Crystal, Space group, Case, measured, Theory, Remark, Result
indium copper oxide InCuO, "Cmme, no. 67", external pressure of 10 GPa, -, PBEsol, -, mean density of states in a window of roughly ±0.2 eV centred on EF 0.156 states/eV per atom
RuNiAl2, P4/mmm, -, -, r2SCAN, -, B0 194 GPa
ScIn₂B₃N₆, "P31m, no. 157", -, -, PBE, -, theoretical band-gap energy 1.66 eV
Fe5BSi2, I4/mcm, -, -, PBE, -, maximum spin magnetic moment on a single atom 1.910 μB
Pr2O3, P-3m1, -, "formation enthalpy -436.3 kcal/mol (La2O3 type, 298 K)", PBEsol, -, E_f -3.44 eV per atom
W₃S₄Se₂, -, isolated sheet, -, PBEsol, doubtful, valence band maximum below the vacuum level 5.28 eV
ordered WSe₁.₅Te₀.₅, -, "isolated sheet, uniaxial strain of +2.25% in the sheet plane, transverse to the shortest primitive vector, no Poisson relaxation", -, r2SCAN, -, theoretical band-gap energy 1.39 eV
Pb₂SiC, "Pmm2, no. 25", -, -, PBE, -, mean density of states in a window of roughly ±0.2 eV centred on EF 0.327 states/eV per atom; mean Fermi velocity ⟨vF⟩ 8.047 10⁵ m/s
strontium zirconium tin oxide Sr₃ZrSn₂O₉, "Pmm2, no. 25", -, -, PBEsol, -, mh* (harmonic average over directions) 1.681 m₀
CuPt-ordered Ga₀.₅Al₀.₅As, -, uniaxially strained by -3% along [0001], -, MACE-MPA-0 (machine-learned potential), -, E_strain 7.985 meV per atom; stress along the uniaxial loading direction (positive for tension) -3.599 GPa
lithium palladium hydride Li₂PdH₄, "I4/mmm, no. 139", -, -, LDA, -, atomic volume 8.7 Å³ per atom
Li₂Fe₂PAs, "P4mm, no. 99", "+3% biaxial strain parallel to (110), zero out-of-plane strain", -, PBEsol, doubtful, longest Li bond length in the first coordination shell 2.862 Å
RuCu intermetallic, "P6̄m2, no. 187", -, -, PBEsol, -, E_f 0.34 eV per atom
1T-PtSe₂, -, (0001) plane strained biaxially by -1.5%, "PtSe2 (1T, P-3m1): band gap 0.62 eV (film, bilayer, scanning tunneling spectroscopy)", LDA+SOC, -, theoretical band-gap energy 0.00 eV
barium platinum germanide BaPtGe, "P2₁3, no. 198", lattice fixed to that of BaPtSi, -, r2SCAN, -, mean density of states in a window of roughly ±0.4 eV centred on EF 0.248 states/eV per atom
ordered Mg₀.₅Cd₀.₅S, "R3̄m, no. 166", (0001) plane strained biaxially by +1.5%, -, PBE, -, total (electronic + ionic) dielectric constant 28.4